First-principles data

reduced-density amorphous InGaZnO4 (ρ = 4.75 g cm⁻³), In atom (neighbours O at 2.07, 2.16, 2.16, 2.25 and 2.25 Å; nearest metal Ga at 2.97 Å; 2.15 Å from the defect) at an O vacancy (charge +1; the missing O was bonded to 3 In; nearest metals In at 1.8 Å, In at 2.0 Å, In at 2.2 Å, Zn at 3.2 Å and Zn at 3.4 Å) by LAK on r²SCAN geometries (remark: a learned potential made the glass; this form is never the stable one in HSE06) → integrated s spin density within the atom's PAW sphere 0.003 electrons, n_p↑ − n_p↓ within the atomic PAW sphere 0.002 electrons, d-orbital spin population in the atom's PAW sphere 0.005 electrons